Simulation summary

H/Si(110) at a coverage of one H on every top-layer Si atom, etch step (*Si)(*SiH)2SiCl + HCl(g) → (*Si)(*SiH)SiCl2 + *SiH2 (HCl breaking the Si-Si chain bond), 1.25 nm² cell by r2SCAN+rVV10 => Si–Cl distance of the newly created bond at the product geometry 2.10 angstrom, Si–H distance of the newly created bond at the product geometry 1.51 angstrom
F/SiO$_2$(0001) (α-quartz, F coverage 9.7 nm⁻²), etch step (*O)2SiF2 + HCl(g) → (*O)SiClF2 + *OH (HCl breaking the Si-O back bond), 1.44 nm² cell by r2SCAN+rVV10 => Si–Cl distance of the newly created bond at the product geometry 1.99 angstrom, O–H distance of the newly created bond at the product geometry 0.96 angstrom